Simulation summary

orthorhombic Mg2OSe (Pmmn) was studied in DD-r2SCANH with spin-orbit coupling, where its DD-r²SCANH direct–fundamental gap difference Eg,dir − Eg equals 0.03 eV.